Calculations on PbCaFeNbO6 in F-43m with AM05 (remark: not the ground state) yield a magnetization M of 0.5 Bohr magnetons per atom.